compound  space group  case  method  remark  result
V₂Nb₃TaC₆  C2/m  (100) facet, 13.8 Å slab  DFT-r2SCAN  -  density of states within about 0.2 eV of the Fermi level 0.434 states/eV per atom
C49 HfGe₂  -  (001) facet, 3.8 Å slab  vdW-DF  doubtful  density of states within about 0.2 eV of the Fermi level 0.778 states/eV per atom
TiSi2-type TiGe₂  -  (001) facet, 6.6 Å slab  DFT (LDA)  -  density of states within about 0.2 eV of the Fermi level 1.080 states/eV per atom
CdI2-type VTe₂  -  freestanding sheet, N = 4 layers  vdW-DF-C09  -  density of states within about 0.2 eV of the Fermi level 0.805 states/eV per atom; spin polarisation near the Fermi level 52.04 %; largest spin moment on one atom 1.185 μB
Ni₂LaGe₂  I4/mmm  (100) facet, 6.2 Å slab  DFT-r2SCAN  -  density of states within about 0.2 eV of the Fermi level 0.555 states/eV per atom
HfV₂Si  Fm3̄m  (110) facet, 6.5 Å slab  DFT-PBE  doubtful  density of states within about 0.2 eV of the Fermi level 1.434 states/eV per atom
Mn₂SbBi  P6̄m2  -  WC  -  density of states within about 0.2 eV of the Fermi level 0.512 states/eV per atom; mean Fermi velocity 5.194 10⁵ m/s; spin polarisation near the Fermi level -0.23 %; largest spin moment on one atom 3.622 μB
hexagonal NiSe  -  -  BLYP  -  density of states within about 0.2 eV of the Fermi level 0.772 states/eV per atom; mean Fermi velocity 3.423 10⁵ m/s
WTaN₂  P3m1  (112̄0) facet, 9.0 Å slab  DFT (LDA)  -  density of states within about 0.2 eV of the Fermi level 0.425 states/eV per atom
SnCuO₂  P4mm  -  rev-vdW-DF2  -  density of states within about 0.2 eV of the Fermi level 0.356 states/eV per atom
TiZrGe₂  Amm2  (010) facet, 3.9 Å slab  DFT-PBE  -  density of states within about 0.2 eV of the Fermi level 1.235 states/eV per atom
PdTiGe  P6̄2m  (101̄0) facet, 15.4 Å slab  DFT-PBEsol  -  density of states within about 0.2 eV of the Fermi level 0.752 states/eV per atom
VHfSe₄  C2/m  -  rev-vdW-DF2  -  density of states within about 0.2 eV of the Fermi level 0.514 states/eV per atom; spin polarisation near the Fermi level 72.80 %; largest spin moment on one atom 1.193 μB
Ti₂CO  R3̄m  (112̄0) facet, 7.5 Å slab  RPBE  -  density of states within about 0.2 eV of the Fermi level 0.462 states/eV per atom
Si₃CGe₂  P3m1  -  DFT-r2SCAN  -  density of states within about 0.2 eV of the Fermi level 0.102 states/eV per atom
ZnCuAsBr  R3m  freestanding sheet, N = 2 layers  DFT (LDA)  -  density of states within about 0.2 eV of the Fermi level 0.251 states/eV per atom
TiMoSi2  Pmn21  (100) surface, 7.9 Å film  DFT-PBEsol  -  density of states within about 0.2 eV of the Fermi level 0.730 states/eV per atom
CoIrRu  Imm2  (100) facet, 5.4 Å slab  DFT-PBE  -  density of states within about 0.2 eV of the Fermi level 1.560 states/eV per atom; spin polarisation near the Fermi level -4.52 %; largest spin moment on one atom 1.610 μB
Rh  Fm-3m  (311) surface, 9.1 Å film  DFT-PBEsol  -  density of states within about 0.2 eV of the Fermi level 1.487 states/eV per atom
Cu₂Co  -  (0001) thin film, film thickness ~13 Å, {111}-oriented with respect to the parent cubic axes, Mg in place of the outermost Cu  DFT-PBE  -  density of states within about 0.2 eV of the Fermi level 0.713 states/eV per atom; spin polarisation near the Fermi level -44.58 %; largest spin moment on one atom 1.634 μB
2H-TaS₂  -  freestanding sheet, N = 4 layers  WC  -  density of states within about 0.2 eV of the Fermi level 0.737 states/eV per atom
PbGe₂C  P6̄m2  -  DFT-PBE  -  density of states within about 0.2 eV of the Fermi level 0.141 states/eV per atom
Al₅W  P6₃22  (101̄0) facet, 12.8 Å slab  DFT (LDA)  -  density of states within about 0.2 eV of the Fermi level 0.358 states/eV per atom
IrCoGeSi  P21  (100) surface, 18.4 Å film  DFT (LDA)  -  density of states within about 0.2 eV of the Fermi level 0.583 states/eV per atom
TaTiSiGe  Cm  (010) facet, 5.4 Å slab  optB86b-vdW  -  density of states within about 0.2 eV of the Fermi level 0.842 states/eV per atom
SnZrSe₄  P2/m  -  PBE+D3(BJ)  -  density of states within about 0.2 eV of the Fermi level 0.238 states/eV per atom
hcp Y  P6₃/mmc  (101̄0) facet, 9.3 Å slab  DFT (LDA)  -  density of states within about 0.2 eV of the Fermi level 1.925 states/eV per atom
Al₃Cu₄  R3̄m  -  DFT-r2SCAN  -  density of states within about 0.2 eV of the Fermi level 0.296 states/eV per atom
AuCuSn2  Pnnm  -  revPBE  -  density of states within about 0.2 eV of the Fermi level 0.324 states/eV per atom
InAu₃  Pmmn  (100) facet, 7.1 Å slab  DFT-PBE  -  density of states within about 0.2 eV of the Fermi level 0.389 states/eV per atom
GaCuCoAs  Pmn2₁  (010) facet, 11.5 Å slab  DFT-r2SCAN  -  density of states within about 0.2 eV of the Fermi level 0.538 states/eV per atom
LuGa3  Pm-3m  (111) surface, 4.8 Å film  DFT-PBEsol  doubtful  density of states within about 0.2 eV of the Fermi level 0.621 states/eV per atom